Simulation summary

- beta-Ge₃N₄ (P6₃/m): DFT-PBE volume 13.0 Å^3/atom
- Li₂TaNbO₆ (C2), ε_biax = -2.25% in the (001) plane: HSE06@PBE theoretical VBM–CBM gap 5.49 eV
- Zr2Rh4AlPb (R-3m): rVV10 D(E) averaged from about 0.2 eV below to about 0.2 eV above EF 0.650 states/eV per atom
- HfRuN (Pm): DFT-r2SCAN average Ru-site bond length (3 nearest neighbors) 2.112 Å
- hexagonal Laves phase YOs₂, ε_biax = -4.5% in the (0001) plane: PET-OMAD-S (machine-learned potential) elastic strain energy 75.76 meV atom⁻¹, direction-averaged in-plane stress σip (positive for tension) -17.43 GPa
- VReSe4 (P-6m2): DFT-PBE net spin moment 0.12 μB per atom
- CdZn₃O₄ (Cm), +2% uniaxial deformation along [100]: PET-OMAD-S+D3(BJ) (machine-learned potential) volume 12.6 Å^3/atom
- FeSe (P63/mmc): DFT-PBEsol cell length a 3.728 Å, lattice parameter c 4.904 Å, ρ 7.584 g/cm³, mean distance to the closest neighbouring atom 2.465 Å, smallest first-neighbour distance of iron 2.452 Å, longest Fe bond length in the first coordination shell 2.477 Å; vs experiment: a = 3.637, c = 5.958 Å (NiAs type), density 6.7 g/cm³ (hexagonal, 298 K)